Computed values

At the PET-OMat-S (machine-learned potential) level, MoAg (Cmmm) ((100) in-plane biaxial strain of -1.6%) shows a volume of 16 Å³/atom. According to r2SCAN, In6N5Sb (Cm) has a volume of 18 Å³/atom. At the PBE+D3(BJ) level, Ag3Ga3Se5Te (Cm) shows a volume of 24 Å³/atom. At the MACE-MPA-0 (machine-learned potential) level, GeSi2C3 (P6_3mc) ((11-20) in-plane biaxial strain of -1.6%) shows a volume of 11 Å³/atom.